DFT results

monoclinic AlCd2NaSSe3 [Cm] | r²SCAN0 | volume per atom 26.4 Å^3/atom
orthorhombic ClFGe [Pnma] | r²SCAN+rVV10 | softest optical mode frequency at q = 0 (negative if unstable) -163.9 cm^-1
orthorhombic STe2Zn3 [Imm2] | GGA-PBEsol (remark: doubtful) | average high-frequency dielectric constant 8.248 | directionally averaged long-wavelength refractive index 2.872
cubic NbZr [Pm-3m] | r²SCAN | volume per atom 20.2 Å^3/atom
MoCo [P4/mmm], +2% biaxial strain in the (001) plane | HSE | density of states N(E) averaged over approximately E_F ± 0.2 eV 0.415 states/eV per atom | Fermi-surface average of v_F 8.248 10⁵ m/s | elastic strain energy 18.30 meV per atom | average of the two in-plane principal stresses (tension taken as positive) 11.48 GPa
cubic InNi2 [Fd-3m] | HSE | softest optical mode frequency at q = 0 (negative if unstable) 82.74 cm^-1
tetragonal Cr3Ta4 [I4/mmm], on the lattice of Ta4Mo3 | GGA-PBEsol (remark: without LO-TO splitting) | top zone-centre optical mode 240 cm^-1
tetragonal nickel monosilicide [P4/nmm] | MS1 | heat of formation -0.35 eV atom⁻¹ [observed: NiSi (Pnma): formation enthalpy = -89.6 kJ/mol (298 K)]
cubic Ba2InO6Ru [Fm-3m], +1.5% biaxial strain in the (111) plane | GGA-PBEsol (remark: not the ground state) | softest optical mode frequency at q = 0 (negative if unstable) -66.97 cm^-1
orthorhombic Ag2BaGaSn [Imm2] | PET-OMat-S (machine-learned potential) | volume per atom 26.0 Å^3/atom
monoclinic Mo2SeTe3 [Pm], +1.5% uniaxial strain along [100] | LDA | volume per atom 23.3 Å^3/atom
tetragonal B2N2NiY2Zn [P-4m2] | MACE-MPA-0 (machine-learned potential) | volume per atom 12.0 Å^3/atom